First-principles data

r²SCAN+U run on melilite Sr2CoGe2O7 finished: site-averaged Co spin moment (incl. induced contributions) = 3 μ_B
r²SCAN+U+rVV10 run on TlAgCoBr4 in I-4 finished: site-averaged Co spin moment (incl. induced contributions) = 3 μ_B
r2SCAN run on Ag1 F11 Pd1 Ti2 in C2/m, monoclinic finished: site-averaged Pd spin moment (incl. induced contributions) = 2 μ_B
r²SCAN+U run on Na6NiF8 in Fm-3m finished: site-averaged Ni spin moment (incl. induced contributions) = 2 μ_B
r2SCAN run on As2 Ca1 Mn1 Rh1 in I-4m2, tetragonal finished: site-averaged Mn spin moment (incl. induced contributions) = 3.82 μ_B
r2SCAN run on H6 Ir1 Li1 Mn1 in F-43m, cubic finished: site-averaged Mn spin moment (incl. induced contributions) = 4.94 μ_B
r2SCAN run on As1 Ba1 Fe2 P1 in I4mm, tetragonal finished: site-averaged Fe spin moment (incl. induced contributions) = 2.91 μ_B
r²SCAN+U+rVV10 run on Cd2 Cl9 Cr1 Rb3 in C2/m, monoclinic finished: site-averaged Cr spin moment (incl. induced contributions) = 4 μ_B
r2SCAN run on CsBaFe2Cl8 in C2/m finished: site-averaged Fe spin moment (incl. induced contributions) = 4.49 μ_B
r2SCAN run on Co4 V1 Zr1 in F-43m, cubic finished: site-averaged V spin moment (incl. induced contributions) = 2 μ_B, site-averaged Co spin moment (incl. induced contributions) = 1.29 μ_B
r2SCAN run on Ca1 O6 Os2 in P-31m, trigonal finished: site-averaged Os spin moment (incl. induced contributions) = 2.39 μ_B
r²SCAN+U run on manganese metavanadate in P-31m, trigonal (remark: Some of its fitted couplings may be false, so none of these values can be relied on) finished: site-averaged Mn spin moment (incl. induced contributions) = 5 μ_B